Calculated properties

- Mg2Co3O8 (C2/m): r2SCAN ρ<sub>calc</sub> 4.69 g/cm^3, signed distance to the hull of all other phases (positive above) 25 meV/atom, cohesive energy (E<sub>coh</sub>) 4.79 eV atom⁻¹